According to r2SCAN+rVV10, magnesium diboride (space group I4_1/amd) has a majority-minus-minority spin polarisation of the current of 0.00 %, a Fermi velocity (RMS average) of 10.16 10⁵ m/s, a min. plasma freq. over all directions of 3.71 eV, a ρ_0λ of 10.8 10⁻¹⁶ Ω m², a ρλ figure of merit along the optimum axis of 8.1 10⁻¹⁶ Ω m² and a ρ_0λ along the worst transport axis of 30.8 10⁻¹⁶ Ω m². According to r2SCAN+rVV10, MgPd2 (space group Cmcm) has a majority-minus-minority spin polarisation of the current of 0.00 %, a Fermi velocity (RMS average) of 6.76 10⁵ m/s, a min. plasma freq. over all directions of 4.63 eV, a ρ_0λ of 14.0 10⁻¹⁶ Ω m², a ρλ figure of merit along the optimum axis of 12.4 10⁻¹⁶ Ω m² and a ρ_0λ along the worst transport axis of 15.5 10⁻¹⁶ Ω m². According to r2SCAN+rVV10, HSeZr (space group P-6m2) has a majority-minus-minority spin polarisation of the current of 0.00 %, a Fermi velocity (RMS average) of 5.73 10⁵ m/s, a min. plasma freq. over all directions of 5.58 eV, a ρ_0λ of 8.6 10⁻¹⁶ Ω m², a ρλ figure of merit along the optimum axis of 8.0 10⁻¹⁶ Ω m² and a ρ_0λ along the worst transport axis of 8.9 10⁻¹⁶ Ω m². At the DFT (r2SCAN) level, K5Na3Nb5W3O24 (space group P1) shows a majority-minus-minority spin polarisation of the current of 3 %, a min. plasma freq. over all directions of 3.34 eV, a highest Drude plasma frequency along any direction of 3.47 eV, a ρ_0λ of 26.0 10⁻¹⁶ Ω m², a ρλ figure of merit along the optimum axis of 24.4 10⁻¹⁶ Ω m² and a ρ_0λ along the worst transport axis of 26.9 10⁻¹⁶ Ω m². At the r2SCAN+rVV10 level, AuGeTe (space group P3m1) shows a majority-minus-minority spin polarisation of the current of 0.00 %, a Fermi velocity (RMS average) of 11.72 10⁵ m/s, a min. plasma freq. over all directions of 7.22 eV, a ρ_0λ of 10.4 10⁻¹⁶ Ω m², a ρλ figure of merit along the optimum axis of 10.0 10⁻¹⁶ Ω m² and a ρ_0λ along the worst transport axis of 11.0 10⁻¹⁶ Ω m². According to DFT (r2SCAN), trititanium aluminide (space group P6_3/mmc) has a majority-minus-minority spin polarisation of the current of 0.00 %, a min. plasma freq. over all directions of 1.64 eV, a highest Drude plasma frequency along any direction of 3.15 eV, a ρ_0λ of 26.3 10⁻¹⁶ Ω m², a ρλ figure of merit along the optimum axis of 14.2 10⁻¹⁶ Ω m² and a ρ_0λ along the worst transport axis of 45.9 10⁻¹⁶ Ω m². According to DFT (r2SCAN), SbSc2Te (space group P-6m2) has a majority-minus-minority spin polarisation of the current of 0.00 %, a min. plasma freq. over all directions of 2.95 eV, a highest Drude plasma frequency along any direction of 3.73 eV, a ρ_0λ of 22.5 10⁻¹⁶ Ω m², a ρλ figure of merit along the optimum axis of 16.5 10⁻¹⁶ Ω m² and a ρ_0λ along the worst transport axis of 27.5 10⁻¹⁶ Ω m². According to DFT (r2SCAN), AuPt3 (space group Pm-3m) has a majority-minus-minority spin polarisation of the current of 0.00 %, a min. plasma freq. over all directions of 6.89 eV, a highest Drude plasma frequency along any direction of 6.89 eV, a ρ_0λ of 6.5 10⁻¹⁶ Ω m², a ρλ figure of merit along the optimum axis of 6.5 10⁻¹⁶ Ω m² and a ρ_0λ along the worst transport axis of 6.5 10⁻¹⁶ Ω m².